rev-vdW-DF2 predicts that ZnTlY$_{3}$As$_{2}$P$_{2}$ (Cmm2) (remark: doubtful: it includes the strain energy of another functional's geometry) has a mixing energy relative to Y$_{3}$TlZnP$_{4}$ and Y$_{3}$TlZnAs$_{4}$ in the P$\bar{4}$3m structure of -1.362 meV/atom.